When GaSiCN (R3m, No. 160) (temperature: 300, mass of: Si, mass: 72.6) is calculated with Boltzmann equation in r2SCAN, with Si's mass set to 72.6, the relative coherence contribution to the lattice thermal conductivity at 300 K (BTE, r2SCAN, one element's mass changed) is 0.00 %, the Γ_4ph/Γ_total of heat-carrying phonons at 300 K (r2SCAN, BTE, mass of one element changed) is 3.0 %, the mean free path Λ50 at which the normalized cumulative κ_lat reaches 0.5 (r²SCAN BTE, one element's mass modified, T = 300 K) is 270.2 nm, the lattice thermal conductivity along the a axis at 300 K from the Boltzmann transport equation in r2SCAN with the atomic mass of one element changed is 199.35 W/(m K), the κl,b (300 K, BTE, r2SCAN, mass substitution on one element) is 199.35 W/(m K) and the r²SCAN Boltzmann transport lattice thermal conductivity κ_lat along c at 300 K with an artificial mass for one element is 171.95 W/(m K). When MgCdSb4 (F222) (temperature: 300, mass of: Mg, mass: 112.4) is calculated with Boltzmann equation in r2SCAN+rVV10, with Mg's mass set to 112.4, the relative coherence contribution to the lattice thermal conductivity at 300 K (BTE, r2SCAN, one element's mass changed) is 8.70 %, the Γ_4ph/Γ_total of heat-carrying phonons at 300 K (r2SCAN, BTE, mass of one element changed) is 12.9 %, the mean free path Λ50 at which the normalized cumulative κ_lat reaches 0.5 (r²SCAN BTE, one element's mass modified, T = 300 K) is 60.8 nm, the lattice thermal conductivity along the a axis at 300 K from the Boltzmann transport equation in r2SCAN with the atomic mass of one element changed is 1.29 W/(m K), the κl,b (300 K, BTE, r2SCAN, mass substitution on one element) is 1.30 W/(m K) and the r²SCAN Boltzmann transport lattice thermal conductivity κ_lat along c at 300 K with an artificial mass for one element is 2.21 W/(m K).